Simulation summary

compound; space group; method; bulk modulus B [GPa]
KGeON; #29; DFT (r2SCAN); 82
mercury indium telluride (Hg2In2Te); #166; r2SCAN+rVV10; 36
L12 Pt3Fe; -; DFT (r2SCAN); 250
åkermanite-type CoBa2Ge2O7; -; r2SCAN+U; 83
magnesium zinc selenide (MgZn3Se4); #121; DFT (r2SCAN); 61
intermetallic Ti3Re; #225; DFT (r2SCAN); 171
LiSrBi; Pnma; DFT (r2SCAN); 32
GeSe2; #122; DFT (r2SCAN); 20
YNiSi; P4/nmm; DFT (r2SCAN); 100
A15 Nb3Si; -; DFT (r2SCAN); 185
intermetallic Ti3TcRh2; #164; DFT (r2SCAN); 213
B20 RuGe; -; r2SCAN+rVV10; 195
strontium rhodium silicide (SrRh4Si3); #123; DFT (r2SCAN); 103
Hf2Co; I4/mcm; DFT (r2SCAN); 131
lanthanum molybdenum oxide (La6MoO12); #148; DFT (r2SCAN); 130
niobium sulfide (Nb3S4); #176; DFT (r2SCAN); 94
Si2Se; Pmmn; r2SCAN+rVV10; 40
cobalt zirconium selenide (CoZr2Se4); #12; DFT (r2SCAN); 69
silver magnesium selenide (AgMg3Se4); #221; r2SCAN+rVV10; 72
Pt5Cu2Ge; Cmmm; DFT (r2SCAN); 225
intermetallic Zr3Bi; #82; DFT (r2SCAN); 101
intermetallic Sr2Au2Sn; #71; DFT (r2SCAN); 53
2H-CoAgO2; -; r2SCAN+rVV10; 195
CuGeSiP3; #9; r2SCAN+rVV10; 100